MACE-MPA-0 (machine-learned potential) run on NbMo2CrN4 (P-3m1) finished: mean atomic volume = 9.9 Å³ per atom